First-principles data

Q: What does DFT (PBEsol) give for LaTaN2O (space group Pmc2_1) (remark: doubtful)?
A: The direction-averaged hole mass m_h (harmonic mean) is 1.477 m0.

Task: estimate the DFT (r2SCAN) result for Sb3AsNb4O16 (space group P1).
Answer: direction-averaged hole mass m_h (harmonic mean) 1.624 m0

Task: estimate the DFT (r2SCAN) result for Cd2BeSSe2 (space group P3m1).
Answer: direction-averaged hole mass m_h (harmonic mean) 0.373 m0

Task: estimate the DFT (PBEsol) result for Ca3BrCl5 (space group Amm2) (remark: doubtful).
Answer: direction-averaged hole mass m_h (harmonic mean) 2.182 m0

Task: estimate the DFT (PBEsol) result for BAl4Sb5 (space group I-4).
Answer: direction-averaged hole mass m_h (harmonic mean) 0.174 m0, G_VRH 34.39 GPa, VRH Young's modulus 86.80 GPa, single-crystal elastic constant C11 98.80 GPa and single-crystal elastic constant C12 37.32 GPa

Task: estimate the DFT (r2SCAN) result for PbAl2SnO6 (space group Amm2) (remark: doubtful).
Answer: direction-averaged hole mass m_h (harmonic mean) 1.269 m0

Task: estimate the DFT-LDA result for MgZrIrGa (space group F-43m).
Answer: direction-averaged hole mass m_h (harmonic mean) 0.533 m0, G_VRH 54.41 GPa, VRH Young's modulus 146.7 GPa, single-crystal elastic constant C11 187.4 GPa and single-crystal elastic constant C12 147.7 GPa

Q: What does HISS give for GaAl3AsP2Sb (space group Amm2)?
A: The direction-averaged hole mass m_h (harmonic mean) is 0.271 m0, the G_VRH is 47.97 GPa, the VRH Young's modulus is 119.9 GPa, the highest Gamma-point phonon wavenumber of the calculated cell is 430.6 1/cm, the ΔE_mix vs. Amm2 GaAl3As3Sb and Amm2 GaAl3P3Sb is -2.449 meV per atom and the Poisson's ratio (Hill) is 0.250.

Q: What does DFT (PBEsol) give for BaAg2SiTe2SSe (space group Cm)?
A: The direction-averaged hole mass m_h (harmonic mean) is 0.385 m0 and the highest Gamma-point phonon wavenumber of the calculated cell is 490.8 1/cm.

Q: What does HISS give for Sr2CN2F2 (space group P-3m1) (remark: doubtful)?
A: The direction-averaged hole mass m_h (harmonic mean) is 6.032 m0.

Q: What does PBEsol+D3 give for BaMgN12 (space group F222) (remark: doubtful)?
A: The direction-averaged hole mass m_h (harmonic mean) is 1.815 m0.

Task: estimate the DFT (PBEsol) result for Cs2SeS2 (space group Cmc2_1).
Answer: direction-averaged hole mass m_h (harmonic mean) 2.261 m0, G_VRH 8.16 GPa, VRH Young's modulus 20.49 GPa, Poisson's ratio (Hill) 0.255, polycrystalline longitudinal sound velocity 2.465 km/s and polycrystalline transverse sound velocity 1.413 km/s